rhombohedral Li2Si (R-3m, no. 166) by r2SCAN+rVV10 -> calculated band-gap energy 0.00 eV
monoclinic monocalcium aluminate (CaAl2O4) (P21/m, no. 11) by HSE -> calculated band-gap energy 6.92 eV